Calculated properties

When the reaction CNC(CH3)(O)NC* → CH3C(O)NC* + CN* on Rh(111) is calculated with r2SCAN+rVV10//rev-vdW-DF2 (remark: not checked against measurements; the slab's lower magnetic state isn't used), the reaction energy with each species adsorbed separately is -0.98 eV.
When the reaction O-[C3H9Si]* + Ir(acac)3 → O-Ir(acac)2* + [C3H9Si]acac (Ir(acac)3 = tris(acetylacetonato)iridium) at a full inhibitor layer of (dimethylamino)trimethylsilane (bound by SiMe3(NMe2) + H* → SiC3H9* + C2H7N; 2.8 per nm²), less one molecule per cell, on amorphous SiO2 with 4.1 OH/nm² (simulation cell cross-section 1.45 nm²) is calculated with ωB97M-V//r2SCAN+rVV10 (remark: not checked against measurements; one patch of a glass that a learned potential made; the slab has a lower form), the reaction energy to the adsorbed products, relative to the separated reactants is 1.08 eV and the reaction energy including product desorption, relative to the separated reactants is 2.22 eV.
When the etch step (*Ge)(*GeCl)(*Si)SiCl → the surface without it + SiCl2(g) (SiCl2 leaving, with its neighbour's Cl) on Si0.5Ge0.5(100)(2×1) with one Cl per dimer atom (1.22 nm^2 surface supercell) is calculated with RPBE//r2SCAN+rVV10 (remark: r2SCAN+rVV10 missed its lab check on desorption; for the first to leave a perfect terrace; one random arrangement of the alloy; other bonds change too), the energy of reaction with the products at infinite separation is 2.61 eV.
When SiBr3N(CH3)2* → N(CH3)2* + SiBr3* on Si-terminated tetragonal WSi2(112) is calculated with RPBE//rev-vdW-DF2 (remark: not checked against measurements), the reaction energy with each species adsorbed separately is -1.49 eV.
We ran rev-vdW-DF2 on r2SCAN+rVV10 geometries on the reaction Hf-O + HF → Hf-F + H-O of one molecule with one Hf-O bond in amorphous HfO2 (mean over 3 typical bonds) (remark: the same calculation in r2SCAN+rVV10 missed its lab check on reaction energies; a learned potential made the glass; the search is unsure in glasses with a metal; many such bonds gave no path; at some sites the attacked bond doesn't fully break) and found that its energy of reaction from the separated gas molecule and glass, negative when energetically favored is 0.14 eV.
We ran r2SCAN+rVV10//rev-vdW-DF2 on H loss from adsorbed Mo(NH3)(OH) to give MoO(NH3)* and H* on β-Mo2N(001) with Mo/N termination (remark: this method puts whole depositions too far uphill) and found that its reaction energy with each species adsorbed separately is -0.68 eV.
We ran rev-vdW-DF2 on the formation of SiN(C(CH3)(NCH(CH3)2))(CH(CH3)2)* and H* from SiHN(C(CH3)(NCH(CH3)2))(CH(CH3)2)* on the CoSi2(111) surface terminated by Si atoms (remark: not checked against measurements) and found that its reaction energy with each species adsorbed separately is -0.56 eV.
We ran rev-vdW-DF2 on the reaction between adsorbed Ti(CH3CH(CH3)O)(NH2) and adsorbed atomic hydrogen giving adsorbed Ti(NH2) and CH3CH(CH3)OH on the (100) surface of TiN terminated by nitrogen and titanium (remark: this method puts whole depositions too far uphill) and found that its reaction energy with each species adsorbed separately is 2.04 eV.
We ran r2SCAN+rVV10//rev-vdW-DF2 on the reaction Ru(CH2CHCHCH2)(PhEt)* + O* → Ru(CH2CHCHCH)(PhEt)* + OH* on Ru(0001) (PhEt: ethylbenzene) (remark: this method puts whole depositions too far uphill) and found that its reaction energy with each species adsorbed separately is -0.06 eV.
We ran rev-vdW-DF2 on the reaction between adsorbed Al(CH3CH(CH2)CH3)3 and adsorbed CuI that yields adsorbed Al(CH3CH(CH2)CH3)3I and an adsorbed Cu atom on the Al-terminated (001) surface of θ-CuAl2 (remark: this method puts whole depositions too far uphill; the surface itself rearranges) and found that its reaction energy with each species adsorbed separately is 0.27 eV.
We ran rev-vdW-DF2 on the reaction SiH3OC(CH3)(CHC(CH3)(O))* → acac* + SiH3* on Mo(321) (acac: acetylacetonate) (remark: not checked against measurements; a lower, chelated state may have been missed) and found that its reaction energy with each species adsorbed separately is -1.46 eV.
When the reaction Al-O + H2O → Al-OH + H-O of one molecule with one Al-O bond in MgAl2O4 in the amorphous state (one typical bond, r(Al–O) = 1.82 Å, CN(attacked Al) = 5 O, CN(leaving O) = 2 Al + 1 Mg, θ at O = 98°, 116° relative to the bond) is calculated with PBE0-D3(BJ) on r2SCAN+rVV10 geometries (remark: the same calculation in r2SCAN+rVV10 missed its lab check on reaction energies; a learned potential made the glass; other bonds change too; the search is unsure in glasses with a metal; the molecule falls apart with no barrier; includes a lasting rearrangement of the glass), the energy of reaction from the separated gas molecule and glass, negative when energetically favored is 0.24 eV.
When the ligand transfer F* + HCl → Cl* + HF, which hands Cl to a top Ga atom (originally bonded to 5 F) on GaF3(01-12) at its fivefold site (2.01 nm² cell) is calculated with rev-vdW-DF2//r2SCAN+rVV10 (remark: not checked against measurements; the ligand ends on another atom), the reaction energy at infinite separation of both reactants and products is -0.24 eV.
When the dissociation of adsorbed SiH3CH3 into adsorbed SiH2CH3 and adsorbed H on the Si-terminated (021) surface of C49-TiSi2 (indexed with a < c < b) is calculated with optB88-vdW//rev-vdW-DF2 (remark: not checked against measurements), the reaction energy with each species adsorbed separately is -1.06 eV.
When the reaction Ru(tmm)(CO)3 → Ru(tmm)(CO)2* + CO (Ru(tmm)(CO)3 = tricarbonyl(trimethylenemethane)ruthenium) at a full inhibitor layer of trimethoxy(propyl)silane (bound by Si(nPr)(OMe)3 + H* → SiC5H13O2* + CH4O; 1.6 per nm²) on amorphous Ta2O5 with 4.7 OH/nm² (simulation cell cross-section 1.27 nm²) is calculated with rev-vdW-DF2//r2SCAN+rVV10 (remark: not checked against measurements; one patch of a glass that a learned potential made; the slab has a lower form), the reaction energy to the adsorbed products, relative to the separated reactants is 0.63 eV and the reaction energy including product desorption, relative to the separated reactants is 0.93 eV.
When the reaction WH2(cyclo[CCHCHCHCH])(Cp)* → WH2(Cp)* + cyclo[CCHCHCHCH]* on W(110) is calculated with RPBE//rev-vdW-DF2 (remark: this method puts whole depositions too far uphill), the reaction energy with each species adsorbed separately is -0.06 eV.
We ran HSE06-D3(BJ)//r2SCAN+rVV10 on the reaction O-H* + MoO2Cl2 → O-MoO2Cl* + HCl at a full inhibitor layer of (dimethylamino)trimethylsilane (bound by SiMe3(NMe2) + H* → SiC3H9* + C2H7N; 3.0 per nm²) on hydroxylated monoclinic ZrO2(-111), with 4.5 bridging OH per nm² (1.33 nm² cell) (remark: not checked against measurements) and found that its reaction energy including product desorption, relative to the separated reactants is 0.35 eV.
When the reaction cyclo[CH(SiI3)CHCHCHCH]* → (Cp)* + SiI3* on Si-terminated IrSi(011) (axes b < a < c) is calculated with r2SCAN+rVV10//rev-vdW-DF2 (remark: not checked against measurements), the reaction energy with each species adsorbed separately is -1.11 eV.
When the reaction P-O + HCl → P-Cl + H-O of one molecule with one P-O bond in phosphosilicate glass with one P to eight Si (modelled as Si32P4O74) (at one 1.58 Å bond picked for a low product, with the attacked P bonded to 4 O, and the leaving O to 1 P and 1 Si at an angle of 143° to the bond) is calculated with r2SCAN+rVV10 (remark: this method missed its lab check on reaction energies; the glass is a bond-switching model), the energy of reaction from the separated gas molecule and glass, negative when energetically favored is -0.23 eV.
We ran optB88-vdW//r2SCAN+rVV10 on the reaction N-H* + Ru(EtCp)(dmpd) → N-Ru(dmpd)* + EtCpH (Ru(EtCp)(dmpd) = (2,4-dimethylpentadienyl)(ethylcyclopentadienyl)ruthenium) at a full inhibitor layer of acetic acid (bound by AcOH + NH2* → C2H3O2* + NH3; 4.3 per nm²), less one molecule per cell, on amorphous Si3N4 with 4.3 NH2 and 4.3 NH per 100 Å² of surface (simulation cell cross-section 1.16 nm²) (remark: not checked against measurements; its edge-sharing tetrahedra may be unusually reactive; one patch of a glass that a learned potential made; the slab has a lower form) and found that its reaction energy including product desorption, relative to the separated reactants is 1.50 eV.
When CH2CN* + O* → CHCN* + OH* on Cu(111) is calculated with optB88-vdW//rev-vdW-DF2 (remark: not checked against measurements), the reaction energy with each species adsorbed separately is 0.12 eV.
We ran optB88-vdW//rev-vdW-DF2 on the surface reaction cyclo[CCHCHCHCH](ads) → cyclo[CCCHCHCH](ads) + H(ads) on PtSi(011) (Si termination, b < a < c setting) (remark: not checked against measurements) and found that its reaction energy with each species adsorbed separately is 0.07 eV.
We ran RPBE//rev-vdW-DF2 on Al(N(CH3)2)Br* → AlBr* + N(CH3)2* on the Al-terminated Al3Ta(110) surface (remark: this method puts whole depositions too far uphill; the surface itself rearranges) and found that its reaction energy with each species adsorbed separately is 0.63 eV.
When the reaction CH3CCHCCH2* → CH2CCHCCH2* + H* on Sc/Si-terminated ScSi(010) (axes c < a < b) is calculated with optB88-vdW//rev-vdW-DF2 (remark: not checked against measurements), the reaction energy with each species adsorbed separately is 0.05 eV.
We ran optB88-vdW//rev-vdW-DF2 on CH3I(a) → CH3(a) + I(a) on the Co(0001) facet (remark: not checked against measurements) and found that its reaction energy with each species adsorbed separately is -1.55 eV.
When the elementary step AlH(CH3)2I* + TiI3* → Al(CH3)2I* + TiHI3* on Al-terminated Al3Ti(110) is calculated with RPBE//rev-vdW-DF2 (remark: this method puts whole depositions too far uphill; a bond is so stretched that an adsorbate may be little more than its pieces; an adsorbate has partly split), the reaction energy with each species adsorbed separately is -0.24 eV.
We ran optB88-vdW//rev-vdW-DF2 on the N,N'-dimethylacetamidinate detachment step Al(N(CH3)2)2(Me-amd)(ad) → Al(N(CH3)2)2(ad) + Me-amd(ad) on the Al/Ir-terminated (110) facet of IrAl (Me-amd: N,N'-dimethylacetamidinate) (remark: this method puts whole depositions too far uphill) and found that its reaction energy with each species adsorbed separately is -0.15 eV.
When the etch step *Ni + *Cl → NiCl(g) (the Ni is an adatom, and takes Cl from the terrace) on NiAl(110) with 1.1 chlorine atoms per square nanometre on the terrace (0.92 nm^2 surface supercell) is calculated with r2SCAN+rVV10 (remark: not checked against measurements; another form of the site takes a further ligand with no barrier), the ΔE_rxn before desorption of the products is -0.44 eV.
When the reaction Ti(cyclo[CCHCHCHCH])Cl3* → TiCl3* + cyclo[CCHCHCHCH]* on Si-terminated TiSi(210) (axes b < c < a) is calculated with r2SCAN+rVV10//rev-vdW-DF2 (remark: this method puts whole depositions too far uphill; a bond is so stretched that an adsorbate may be little more than its pieces), the reaction energy with each species adsorbed separately is -0.13 eV.
We ran rev-vdW-DF2 on the reaction Al(CH2CHCH2)I2* → AlI2* + CH2CHCH2* on Al/Rh-terminated RhAl(110) (remark: this method puts whole depositions too far uphill; a pose with a barely broken bond is lower) and found that its reaction energy with each species adsorbed separately is 0.17 eV.
When bond cleavage in adsorbed CH3CH2CH3 yielding CH3CH2CH2* + H* on the Mo/Si termination of tetragonal MoSi2(110) is calculated with rev-vdW-DF2 (remark: not checked against measurements), the reaction energy with each species adsorbed separately is 0.33 eV.
We ran r2SCAN+rVV10//rev-vdW-DF2 on CCHCHC(C)O(ads) → CCHCHCO(ads) + C(ads) on Ir(211) (remark: not checked against measurements) and found that its reaction energy with each species adsorbed separately is -0.11 eV.